amorphous SiO2 surface at a coverage of 4.1 F atoms per nm², surface Si atom (bonded to 4 O, and to N of the adsorbate; 3.0 Å below the adsorbate-free surface's top heavy atom) beside intact adsorbed (3-aminopropyl)triethoxysilane, θ = 0.69 nm⁻² | r2SCAN+rVV10 (remark: one small patch, and a learned potential made the glass; the surface is metastable, as it has a lower form) | shortest Si–O bond 1.66 angstrom | d_max(Si–O) 1.71 angstrom | Si(surface)-N(adsorbate) bond distance 2.01 angstrom